GaCa₃N (Pm3̄m, no. 221) | r2SCAN (remark: without LO-TO splitting) | highest phonon wavenumber at q = 0 (without LO–TO splitting) 310 cm⁻¹
CrV₂Nb₃ (Cmmm, no. 65), (001) in-plane biaxial strain of +3.6%, no out-of-plane cell relaxation | PET-MAD-S 1.6 (machine-learned potential) (remark: without LO-TO splitting) | highest phonon wavenumber at q = 0 (without LO–TO splitting) 227 cm⁻¹